First-principles data

compound & theory & remark & static relative permittivity \\
\hline
amorphous Hf-doped Al₂O₃ (9 cation % Hf) & DFT (r2SCAN) & a learned potential made the glass & 9.666 \\
amorphous Y93Hf7 oxide & DFT (r2SCAN) & a learned potential made the glass & 19.521 \\
a-La₁₆.₉Al₁₅.₂Hf₁₁.₃O₂₈.₃N₂₈.₃ & DFT (r2SCAN) & a learned potential made the glass & 21.105 \\
a-SiN₀.₂₉₉ (density 2.402 g/cm³) & DFT (r2SCAN) & a learned potential made the glass & 14.516 \\
a-ITO (Sn:In = 65:35) & DFT (r2SCAN) & a learned potential made the glass & 15.725 \\
amorphous Zn49Ga23Sn21In7 oxide & DFT (r2SCAN) & a learned potential made the glass & 13.955 \\
amorphous Pb-doped Ta₂O₅ (10 cation % Pb) & DFT (r2SCAN) & a learned potential made the glass & 17.525 \\
amorphous B39Al35Si26 oxide & DFT (r2SCAN) & a learned potential made the glass & 4.567 \\
a-Zn-Ga-Si-O (cation ratio Zn:Ga:Si = 70:15:15) & DFT (r2SCAN) & a learned potential made the glass & 10.849 \\
a-Ta-Ge-Ti-O (cation ratio Ta:Ge:Ti = 66:23:11) & DFT (r2SCAN) & a learned potential made the glass & 17.244 \\
amorphous Si74B18Li8 oxide & DFT (r2SCAN) & a learned potential made the glass & 4.127 \\
amorphous Ga59Sn33In8 oxide & DFT (r2SCAN) & a learned potential made the glass & 13.553 \\
a-Al₂₉.₈B₁₃.₄O₄₀.₉N₁₅.₉ & DFT (r2SCAN) & a learned potential made the glass & 8.399 \\
a-Hf₁₈.₉Al₉.₂Si₅.₈Sc₄.₆O₄₄.₃N₁₇.₂ & DFT (r2SCAN) & a learned potential made the glass & 15.141 \\
a-Hf₂₁.₂Al₉.₁Y₇.₆O₅₁.₆N₁₀.₆ & DFT (r2SCAN) & a learned potential made the glass & 18.164 \\
a-B₁₆.₁Si₁₃.₃Ba₁₀.₉O₅₆.₂N₃.₆ & DFT (r2SCAN) & a learned potential made the glass & 7.464 \\